First-principles data

At the HSE06-D3(BJ)//r2SCAN+rVV10 level, the etch step (*Ge)SiCl3 + *Ge-Cl → *Ge-*Ge + SiCl4(g), where the two that stay were already bonded before the step (SiCl4 leaving, with a neighbour's Cl; once the site has reacted with 2 HCl) on (100)-oriented Si₀.₅Ge₀.₅ with a 2×1 surface whose dimer atoms each carry one Cl (at the Si atom initially coordinated to three Cl at 2.03, 2.03 and 2.04 Å and one Ge at 2.43 Å, breaking the 2.43 Å bond, 1.22 nm² supercell) (remark: r2SCAN+rVV10 missed its lab check on desorption; a better way to the gas may need less; includes the strain of a crowded layer; may include the relief of strain in an etched pit; one random arrangement of the alloy) shows an energy required to desorb the volatile reaction product of 0.65 eV.
According to rev-vdW-DF2//r2SCAN+rVV10, the reaction O-H* + Zr(NEtMe)4 → O-Zr(NEtMe)3* + HNEtMe (first ligand exchange) on hydroxylated α-Al2O3(0001), with 15.3 bridging OH per nm² (1.37 nm² cell) (remark: not checked against measurements; includes a rearrangement after desorption; other bonds change too) has an E_des (product) of -0.83 eV.
According to RPBE//r2SCAN+rVV10, the etch step (*O)3Si(OH) + HF(g) + H2O(g) → (*O)2SiF(OH) + *OH + H2O(g) (HF breaking the Si-O back bond, with H2O as the proton's relay) on α-cristobalite SiO₂(101) with 4.9 ≡Si-OH per nm² (one OH per surface Si bearing it) (surface unit cell of 1.63 nm²) (remark: not checked against measurements; a better way to the gas may need less) has a reaction energy of the product desorption step of 0.24 eV.
According to rev-vdW-DF2//r2SCAN+rVV10, the reaction O-H* + GaEt3 → O-GaEt2* + C2H6 (first ligand exchange) on hydroxylated monoclinic HfO2(-111), with 2.3 terminal OH and 2.3 bridging OH per nm² (1.31 nm² cell) (remark: not checked against measurements; includes a rearrangement after desorption; other bonds change too) has an E_des (product) of -0.64 eV.
According to r2SCAN+rVV10, the reaction O-H* + Ta(NtBu)(NEt2)3 → O-Ta(NtBu)(NEt2)2* + HNEt2 (first ligand exchange) on amorphous InGaZnO₄ with 6.9 OH/nm² (surface cell area 1.16 nm²) (remark: not checked against measurements; includes a rearrangement after desorption; one patch of a glass that a learned potential made) has an E_des (product) of -0.05 eV.
At the HSE06-D3(BJ)//r2SCAN+rVV10 level, the etch step (*N)2SiF2 + HF(g) + HF(g) → (*N)SiF3 + *NH + HF(g) (HF breaking the Si-N back bond, with a second HF as the proton's relay; once the site has reacted with 1 HF) on amorphous Si3N4 with 4.3 F and 4.3 NH per nm² (at the Si that starts bonded to F at 1.58, F at 1.58, N at 1.72 and N at 1.74 Å, whose 1.72 Å bond breaks, 1.16 nm² cell) (remark: not checked against measurements; a better way to the gas may need less; its edge-sharing tetrahedra may be unusually reactive; one patch of a glass that a learned potential made; one site of one small amorphous model; the surface is metastable, as it has a lower form) shows an energy required to desorb the volatile reaction product of 0.72 eV.
According to RPBE//r2SCAN+rVV10, the etch step (*Si)2(*SiH)Si(OH) + H2O(g) + H2O(g) → (*Si)(*SiH)Si(OH)2 + *SiH + H2O(g) (H2O breaking the Si-Si back bond, with a second H2O as the proton's relay) on Si(100)-(2×1):H,OH in which every dimer carries one OH and one H and every OH sits on the same side of the row (surface unit cell of 1.18 nm²) (remark: not checked against measurements; a better way to the gas may need less) has a reaction energy of the product desorption step of 0.02 eV.
According to rev-vdW-DF2//r2SCAN+rVV10, the etch step *MoBr3 + *Br → MoBr4(g) (the Mo is an adatom, and takes Br from the terrace) on Mo(110) with 0.9×10¹⁴ cm⁻² Br adsorbed on the terrace (surface unit cell of 1.12 nm²) (remark: not checked against measurements; the open-shell product is less sure) has a product desorption energy, starting from its lowest-energy adsorption mode found of 6.39 eV.
According to r2SCAN+rVV10, the etch step *PtF3 + *F → PtF4(g) (the Pt is an adatom, and takes F from the terrace) on Pt(111) with 8.4×10¹⁴ cm⁻² F adsorbed on the terrace (surface unit cell of 1.07 nm²) (remark: not checked against measurements; the open-shell product is less sure) has a reaction energy of the product desorption step of 2.49 eV and a product desorption energy, starting from its lowest-energy adsorption mode found of 2.69 eV.
At the rev-vdW-DF2//r2SCAN+rVV10 level, the etch step *RhBr2 + *Br → RhBr3(g) (the Rh is an adatom, and takes Br from the terrace) on Rh(111) with 4.0 Br per nm² on its terrace (0.99 nm² cell) (remark: not checked against measurements; its electronic state is in doubt; r2SCAN+rVV10's magnetism here may be an artefact; the open-shell product is less sure; the product is barely a minimum) shows a reaction energy of the product desorption step of 4.32 eV.
According to ωB97M-V//r2SCAN+rVV10, the etch step *Ge + *OH + HF(g) → *Ge-F + H2O(g) (HF turning OH into H2O; once the site has reacted with 1 HF) on adsorbate-free rutile-type GeO₂(110) (surface unit cell of 1.07 nm²) (remark: not checked against measurements; a better way to the gas may need less; sensitive to the slab's thickness) has a reaction energy of the product desorption step of 2.14 eV.
According to r2SCAN+rVV10, the reaction GeH3* + H* → GeH2* + H2(g) (elimination from an adsorbed fragment; the group's H leaves with the other site's H) at neighbouring atoms of two dimers in one row (Ge-GeH3 and Ge-H) on 2×1-reconstructed Ge(001), otherwise H-terminated (surface cell area 2.56 nm²) (remark: not checked against measurements; includes a rearrangement after desorption) has an E_des (product) of -1.31 eV.